First-principles data

Hg3Se2S (Cc, #9) was studied in r2SCAN with spin–orbit coupling (remark: The undoped crystal's own electrons and holes change the coefficient by 10 μV/K or more up to 10¹⁹ per cm³ at 300 K, up to 10²⁰ at 600 K and up to 10²⁰ at 900 K, and the second set's often at heavier doping and lower temperature too. Those values, of which some even have their sign reversed, hang on the gap, and on giving electrons and holes the same relaxation time. r2SCAN can close a real gap. HSE06 gives these bands no gap), where its electrical conductivity per relaxation time σ/τ of the undoped material in its most conductive direction at 300 K equals 0.92 ×10¹⁸ per Ω m s, its electrical conductivity per relaxation time σ/τ of the undoped material in its most conductive direction at 600 K equals 2.4 ×10¹⁸ per Ω m s, its electrical conductivity per relaxation time σ/τ of the undoped material in its most conductive direction at 900 K equals 4.2 ×10¹⁸ per Ω m s, its undoped conductivity-to-relaxation-time ratio in the second most conductive principal direction at 300 K equals 0.89 ×10¹⁸ per Ω m s, its undoped conductivity-to-relaxation-time ratio in the second most conductive principal direction at 600 K equals 2.3 ×10¹⁸ per Ω m s and its undoped conductivity-to-relaxation-time ratio in the second most conductive principal direction at 900 K equals 4.2 ×10¹⁸ per Ω m s.

CdInPS (R3m, #160) was studied in HSE06 with spin–orbit coupling, where its a-axis electrical conductivity per relaxation time σ/τ of the undoped material at 900 K equals 0.00031 ×10¹⁸ per Ω m s and its relaxation-time-normalized electrical conductivity of the undoped crystal parallel to the c axis at 900 K equals 0.00025 ×10¹⁸ per Ω m s.

Zn2In2S5 (R3m, #160) was studied in HSE06 with spin–orbit coupling, where its intrinsic conductivity per unit relaxation time (σ/τ) at T = 600 K equals 0.0011 ×10¹⁸ per Ω m s and its intrinsic conductivity per unit relaxation time (σ/τ) at T = 900 K equals 0.029 ×10¹⁸ per Ω m s.

Ca2MgBiSb (Cmc21, #36) was studied in r2SCAN with spin–orbit coupling (remark: The undoped crystal's own electrons and holes change the coefficient by 10 μV/K or more up to 10¹⁹ per cm³ at 600 K and up to 10¹⁹ at 900 K, and the second set's often at heavier doping and lower temperature too. Those values hang on the gap, and on giving electrons and holes the same relaxation time. r2SCAN usually makes a gap too narrow. HSE06 gives these bands a gap of 0.35 eV), where its relaxation-time-normalized electrical conductivity of the undoped crystal parallel to the c axis at 300 K equals 0.010 ×10¹⁸ per Ω m s, its relaxation-time-normalized electrical conductivity of the undoped crystal parallel to the c axis at 600 K equals 0.27 ×10¹⁸ per Ω m s and its relaxation-time-normalized electrical conductivity of the undoped crystal parallel to the c axis at 900 K equals 0.93 ×10¹⁸ per Ω m s.